DFT results

With r2SCAN, we obtain for EuCO₃ (space group Pnma) (temperature: 300 K) a frequency below which heat is carried (90%) of 168 cm-1. Calculations on a substitutional Nb impurity at the Hf site (Nb(Hf)) in Sr₃CaHf₄O₁₂ (space group Pm) (2c site (0.49, 0.25, 0.97), most favorable growth conditions for this defect) with r2SCAN with HSE06 band edges (remark: further charges may be stable) yield a formation energy with Fermi level at valence band top (charge +1) of -3.88 eV, a formation energy with Fermi level at valence band top (charge 0) of 0.65 eV, a formation energy with Fermi level at valence band top (charge -1) of 5.58 eV, a formation energy with Fermi level at valence band top (charge -2) of 11.01 eV and a formation energy with Fermi level at valence band top (charge -3) of 17.89 eV. Calculations on post-perovskite Fe₂O₃ (space group Cmcm) with r2SCAN yield a Curie temperature of 498 K and a mean field temperature of 675 K. Experiment gives Fe2O3 (maghemite (γ)) a Curie temperature of 645 °C (sample with small amounts of impurities). With r2SCAN with HSE06 band edges, we obtain for a substitutional Mg impurity at the In site (Mg(In)) in thortveitite-type In₂Si₂O₇ (optimal growth conditions for forming the defect) (remark: further charges may be stable) a formation energy with Fermi level in mid gap of 0.96 eV. With r2SCAN, we obtain for the 197Au Mössbauer parameters of AgAuZn₂ (space group Cm) a quadrupole splitting (Au) of -0.62 mm/s, a field gradient Vzz (Au) of -5.85 ×10²¹ V/m² and a field gradient's asymmetry (Au) of 0.02. With r2SCAN, we obtain for the F-F pair (F(O)–F(O)) in zircon (ZrSiO₄) (remark: F_O–F_O(0) is lower with its parts further apart; the host may rearrange around F_O–F_O(0); the host may rearrange around F_O–F_O(-1)) a transition level above valence band (0/-1) of 4.99 eV. With HSE06, we obtain for K₃PrBi₂Se₆ (space group C2/m) (remark: 4f levels left out) a calculated band gap with spin-orbit coupling of 2.02 eV and a calculated least direct gap with spin-orbit coupling of 2.10 eV. With r2SCAN+rVV10, we obtain for Pb₂HgS₃ (space group C2/m) a field gradient's asymmetry (Pb) of 0.23, a field gradient Vzz (Hg) of -43.2 ×10²¹ V/m², a field gradient's asymmetry (Hg) of 0.40, a quadrupole coupling size (Hg) of 405 MHz and a highest NQR line (Hg) of 208 MHz. Calculations on Tl₂Cr₃S₆ (space group C2/m) with r2SCAN + SOC yield an orbital moments (spins along b, Tl) of 0.004 μB. With r2SCAN + SOC, we obtain for C8H6CdCl2N4 (space group Cmcm) a undoped carriers of each sign (900 K) of 1.5e+15 per cm³. Calculations on the 193Ir Mössbauer parameters of K₃Na₂IrO₆ (space group C2/m) with r2SCAN yield a quadrupole splitting (Ir) of 0.98 mm/s, a field gradient Vzz (Ir) of 5.83 ×10²¹ V/m² and a field gradient's asymmetry (Ir) of 0.76. With r2SCAN, we obtain for the 237Np Mössbauer parameters of Na₃Pa₂NpN₆ (space group C2/m) an isomer shift against NpAl2 (Np) of -27 mm/s.